Q: What does DFT (r2SCAN) give for Ti$_{2}$FePt intermetallic (P4/mmm, no. 123)?
A: The interband ε2 (0.5 eV) is 68, the interband ε2 (0.75 eV) is 52, the interband ε2 (1 eV) is 46, the interband ε2 (1.25 eV) is 28, the interband ε2 (1.5 eV) is 21 and the interband ε2 (2 eV) is 19.